Simulation summary

r2SCAN run on Fe3Ir4 (No. 139) finished: average Bader volume of Fe = 10.0 Å3, average Bader volume of Ir = 15.9 Å3
r2SCAN run on SrLaC4 (C2/m) finished: average Bader volume of Sr = 18.2 Å3, average Bader volume of La = 20.8 Å3, average Bader volume of C = 17.1 Å3
r2SCAN+rVV10 run on Rb4HBr2Cl (No. 10) finished: average Bader volume of Rb = 30.4 Å3, average Bader volume of H = 26.6 Å3, average Bader volume of Br = 47.7 Å3, average Bader volume of Cl = 39.4 Å3
r2SCAN run on Y2RuPtC (No. 123) finished: average Bader volume of Y = 14.4 Å3, average Bader volume of Ru = 20.8 Å3, average Bader volume of Pt = 30.9 Å3, average Bader volume of C = 12.1 Å3
r2SCAN run on Ni3AgSb8 (No. 148) finished: average Bader volume of Ni = 14.2 Å3, average Bader volume of Ag = 20.0 Å3, average Bader volume of Sb = 24.8 Å3
r2SCAN+rVV10 run on Ba2TiSe5 (No. 14) finished: average Bader volume of Ba = 26.5 Å3, average Bader volume of Ti = 10.6 Å3, average Bader volume of Se = 33.2 Å3
r2SCAN+rVV10 run on Tl4PoBr2 (No. 122) finished: average Bader volume of Tl = 31.5 Å3, average Bader volume of Po = 44.1 Å3, average Bader volume of Br = 34.9 Å3
r2SCAN+rVV10 run on C6H8FeN8O2S2 (C2/c) finished: average Bader volume of Fe = 9.4 Å3, average Bader volume of C = 9.4 Å3, average Bader volume of O = 18.1 Å3, average Bader volume of N = 13.6 Å3, average Bader volume of H = 3.7 Å3, average Bader volume of S = 29.0 Å3
r2SCAN run on Ag5ZnSb (No. 123) finished: average Bader volume of Ag = 18.7 Å3, average Bader volume of Zn = 13.9 Å3, average Bader volume of Sb = 27.3 Å3
r2SCAN run on ZrRh4Al5 (P4/mmm) finished: average Bader volume of Zr = 17.2 Å3, average Bader volume of Rh = 22.2 Å3, average Bader volume of Al = 7.5 Å3
r2SCAN run on RaZn2Si2O7 (No. 63) finished: average Bader volume of Ra = 30.1 Å3, average Bader volume of Zn = 10.5 Å3, average Bader volume of Si = 2.9 Å3, average Bader volume of O = 16.4 Å3
r2SCAN+U run on GdNiB5O10 (No. 14) finished: average Bader volume of Gd = 13.8 Å3, average Bader volume of Ni = 9.6 Å3, average Bader volume of B = 1.3 Å3, average Bader volume of O = 12.2 Å3
r2SCAN run on ScTaCo4 (No. 216) finished: average Bader volume of Sc = 9.8 Å3, average Bader volume of Ta = 15.8 Å3, average Bader volume of Co = 13.3 Å3
r2SCAN+U run on Sr2ScMoO6 (No. 12) finished: average Bader volume of Sr = 16.1 Å3, average Bader volume of Sc = 8.1 Å3, average Bader volume of Mo = 9.1 Å3, average Bader volume of O = 13.3 Å3
r2SCAN run on Ni2SiP (No. 14) finished: average Bader volume of Ni = 10.9 Å3, average Bader volume of Si = 12.4 Å3, average Bader volume of P = 14.2 Å3
r2SCAN run on La3In5O12 (No. 230) finished: average Bader volume of La = 18.1 Å3, average Bader volume of In = 13.8 Å3, average Bader volume of O = 14.6 Å3